Formula & Case & Theory & Remark & Result \\
\hline
the reaction MoO2I2* + B* → MoO2I* + BI* on Mo(321) precovered with 16.2 B per nm² & 1.11 nm² cell & rev-vdW-DF2 & the search may have missed a lower arrangement of the layer & length of the breaking Mo-I bond in the transition state 4.20 Å; TS I···B distance (bond formation) 2.58 Å; imaginary frequency of the transition state (magnitude, rigid slab) 52 cm-1; net Bader charge of the adsorbate at the transition state -1.40 e; zero-point vibrational energy correction to the forward reaction barrier -0.04 eV \\
I atom transfer from adsorbed MoOI to the Si-terminated Mo₅Si₃(110) surface, leaving MoO* & - & rev-vdW-DF2 & - & length of the breaking Mo-I bond in the transition state 5.21 Å; imaginary frequency of the transition state (magnitude, rigid slab) 45 cm-1; net Bader charge of the adsorbate at the transition state -0.17 e; zero-point vibrational energy correction to the forward reaction barrier 0.00 eV \\